Task: estimate the r2SCAN result for V₂Rh₃Pt₃ (Pm).
Answer: elastic constant C11 433 GPa, elastic constant C12 184 GPa, elastic constant C13 173 GPa, elastic constant C22 422 GPa, elastic constant C23 174 GPa and elastic constant C33 420 GPa